DFT results

free-standing Hf₀.₅Zr₀.₅O₂ slab (parent phase: polar orthorhombic Pca21, orientation: (011), cation layers: 6), polar axis c, Hf and Zr in alternate planes, with 3 H2O taken up on each face and 1 × (H⁺ taken off on the positive face and H⁺ added on the negative face) per 37 Å² cell; r2SCAN+rVV10 (remark: not checked against measurements; the bare film is only metastable; some molecules are loosely bound and turn easily; sensitive to the arrangement of H); change in ionization potential relative to the bare film (from the bulk VBM, averaged over both surfaces): -0.30 eV